Formula  Symmetry  System  Functional  Remark  Result
Al(CH3)F2 adsorbed on Al-terminated γ-TiAl(110)  -  -  rev-vdW-DF2  -  shortest bond from adsorbate Al to surface Al 2.82 Å; shortest bond from adsorbate Al to surface Ti 2.86 Å; shortest bond from adsorbate F to surface Al 1.88 Å; Al-C bond length within the adsorbate 1.96 Å; C-H bond length within the adsorbate 1.10 Å; Al-F bond length within the adsorbate 1.86 Å
m-zirconium oxide  -  zirconium–oxygen divacancy, lowest-energy structure taken separately for each charge  r²SCAN  not checked against measurements  relaxation volume (charge -3, Fermi level at the valence band top) 8.8 Å³; relaxation volume (charge -3, Fermi level at the conduction band bottom) 8.4 Å³
gas-phase reaction Sn(OtBu)4 + HF → SnF(OtBu)3 + tBuOH  -  -  ωB97M(2)//PBE0-D3(BJ)  not checked against measurements  reaction enthalpy at 298 K -22.0 kJ/mol
a-InGaZnO (In:Ga:Zn = 2:1:3)  -  Ga atom (neighbours O at 1.84, 1.86 and 1.86 Å; nearest metal Zn at 3.02 Å; 1.82 Å from the defect) with the most spin in its sphere at an O vacancy (charge +1; the missing O was bonded to 1 In, 1 Ga and 2 Zn; nearest metals Ga at 1.8 Å, Zn at 2.2 Å, Zn at 2.3 Å, In at 2.5 Å and Zn at 3.5 Å)  LAK on r²SCAN geometries  not checked against measurements; a learned potential made the glass; the isotropic part lacks core polarization; this form is never the stable one in HSE06  isotropic ⁶⁹Ga hyperfine coupling 1477 MHz; principal ⁶⁹Ga hyperfine value (smallest in size) 1409 MHz; principal ⁶⁹Ga hyperfine value (middle in size) 1412 MHz; principal ⁶⁹Ga hyperfine value (largest in size) 1609 MHz
a-HfO2 with OH coverage of 6.7 nm⁻²  -  Hf atom (bonded to 4 O, and to 3 O of the surface) of intact adsorbed Hf(OMe)4, adsorbate coverage of 0.84 per nm²  r²SCAN+rVV10  one small patch, and a learned potential made the glass  shortest bond length Hf-O 2.00 Å; longest bond length Hf-O 2.22 Å; shortest bond length Hf-O (to the surface) 2.18 Å; longest bond length Hf-O (to the surface) 2.32 Å; height above the adsorbate-free surface's top heavy atom -1.8 Å
Mo(110) + adatom  -  reaction Mo(HCOO)2* → Mo(HCOO)2(g) at the added Mo atom (originally bonded to 4 Mo), surface area of 1.75 nm² per cell  r²SCAN+rVV10  not checked against measurements; a state may be metastable  desorption energy of the etch product 6.17 eV
monoclinic HfZrO4 (HZO)  #7  H at an interstitial site complexed with C replacing O, polar orthorhombic phase, Hf and Zr in alternate (001) planes, charge -3, on the O site with 2 Hf at 2.13 to 2.25 Å and 2 Zr at 2.13 to 2.26 Å, atom: O with 2 Hf at 2.05 to 2.30 Å, 2 Zr at 2.18 to 2.35 Å and 3 O at 2.47 to 2.52 Å, 2.2 Å from the defect  PBEsol ΔSCF on r²SCAN geometries  such values missed their lab check  core-level O 1s binding-energy shift (relative to the same site in the perfect crystal) -0.49 eV; core-level O 1s binding-energy shift (relative to the mean over O's sites in the perfect crystal) -0.72 eV
a stack of α-In2Se3-type Ga2Se3 (fourfold side down), α-In2Se3-type Ga2Se3 (fourfold side down) and α-In2Se3-type Ga2Se3 (fourfold side up) (bottom to top) in AbBcA BaAcB AcBbA stacking  -  sites lettered from the bottom, anions in capitals  optB86b-vdW  not checked against measurements  lattice constant (fixed at the lone layer's) 3.800 Å
an adatom of Au on free-standing monolayer SnO  -  -  rev-vdW-DF2  -  most stable charge with Fermi level in mid gap -1 e
surface dissociation step CH3* + * → CH2* + H* on Al/Ir-terminated IrAl(110)  -  -  r²SCAN+rVV10//rev-vdW-DF2  the same calculation in rev-vdW-DF2 missed its lab check  activation barrier from the adsorbed reactant 0.39 eV
elementary step cyclo[C(CC)CHCHC(CH)CHCH]* + O* -> cyclo[C(C)CHCHC(CC)CHCH]* + OH* on the Ru(0001) surface  -  -  harmonic transition-state theory on optB88-vdW//rev-vdW-DF2  the same calculation in rev-vdW-DF2 missed its lab check on barriers  log10 of the forward rate constant in s⁻¹ (200 °C, per site at unit coverages) -2.0; log10 of the forward rate constant in s⁻¹ (300 °C, per site at unit coverages) 0.7; log10 of the forward rate constant in s⁻¹ (400 °C, per site at unit coverages) 2.6; log10 of the backward rate constant in s⁻¹ (300 °C, per site at unit coverages) 5.1
gas-phase reaction Si(NHMe)(OMe)3 → SiH(OMe)3 + HN=CH2  -  -  CCSD(T)//PBE0-D3(BJ)  not checked against measurements  reaction enthalpy at 298 K 176.2 kJ/mol
adsorbate-free Ir(111)  -  surface Ir atom (bonded to H and 9 Ir; level with the adsorbate-free surface's top heavy atom; one of 4 alike) beside reacted SiH3(NEt2) (split into C4H10NSi (on Ir) and 3 × H (on Ir)), adsorbate coverage of 0.98 per nm²  RPBE ΔSCF on r²SCAN+rVV10 geometries  its lab check passed, but had no case like this; other products may be lower  core-level Ir 4f7/2 binding energy (from the Fermi level, calibrated to one measured line) 60.37 eV; core-level Ir 4f7/2 binding-energy shift (relative to the substrate's own line) -0.44 eV
germanium-doped Hf0.5Zr0.5O2, monoclinic P21/c polymorph, 6.25% cation-site doping  -  +2% biaxial strain relative to the polar phase's (001) plane, lowest-energy orientation for this phase, one Hf15Zr15Ge2O64 SQS cell  r²SCAN+rVV10  -  effective coordination number of Ge 5.5; mean bond length of Ge 1.918 Å; effective coordination number of Hf 6.5; mean bond length of Hf 2.121 Å; effective coordination number of Zr 6.5; mean bond length of Zr 2.130 Å
asymmetric 61.9° grain boundary (1 -5 5)/(-7 -1 1) (Σ17) in fcc Cu  -  -  r²SCAN + Landauer transport  this method missed its lab check  specific resistance 0.145 fΩ m²; mean electron reflection probability (incident from the (1 -5 5) grain) 15.6 %; mean electron reflection probability (incident from the (-7 -1 1) grain) 12.8 %; Landauer conductance per area 0.9796 ×10¹⁵ S/m²
polar orthorhombic (Pca21) ZrO2 with Y on 6.25% of the cation sites and compensating vacancies on 1.56% of the O sites  -  biaxially strained (-2%) (001) film, one Zr30Y2O63 special quasi-random supercell, monodomain state, direction 1 the long axis and direction 3 the polar axis, with P measured from fluorite  GGA-PBEsol  not checked against measurements  elastic constant C44 78 GPa; elastic constant C55 81 GPa; elastic constant C66 121 GPa